{"compound": "bare Cu(111) surface", "system": "surface Cu atom (bonded to 9 Cu, and to 2 C of the adsorbate; 0.1 Å below the adsorbate-free surface's top heavy atom) beside the adsorbed product of the step C5H5* → C5H4* + H* (earlier: Cp is adsorbed alone), coverage 1.14 per nm²", "method": "PBEsol ΔSCF on r2SCAN+rVV10 geometries", "remark": "its lab check passed, but had no case like this; the product may have lower forms", "E_B(Cu 2p3/2) (E_F = 0, calibrated to one experimental line) [eV]": 932.84, "copper 2p3/2 core-electron binding energy shift (ΔCEBE) from the same level in the substrate [eV]": 0.03}
{"compound": "bare, unpassivated (111) Cu2O", "system": "surface Cu atom (bonded to 2 H and O, and to C of the adsorbate; 0.6 Å below the adsorbate-free surface's top heavy atom) beside reacted AlMe2(OiPr) (split into C4H10AlO (on Cu and O) and CH3 (on O)), coverage 0.81 per nm²", "method": "PBEsol ΔSCF on r2SCAN+rVV10 geometries", "remark": "its lab check passed, but had no case like this; another termination may be more stable; the surface is metastable, as it has a lower form; includes a rearrangement of the slab; its calibration, in a metal, may not carry over; other products may be lower; less sure for a transition metal in a compound", "Cu 2p3/2 binding energy (referenced to the vacuum level of the adsorbate-free surface, calibrated to one measured line) [eV]": 937.99}